Computed values

W segregated at the Σ9 (114)[1-10] symmetric tilt grain boundary in fcc Ir, areal solute density 1/1.25 nm⁻²
functional: r2SCAN meta-GGA
remark: not checked against measurements; the parted cell's thin grains changed as it relaxed
E_seg^FS (substitutional site in bulk Ir → as-cleaved surface site, negative = bound): 0.44 eV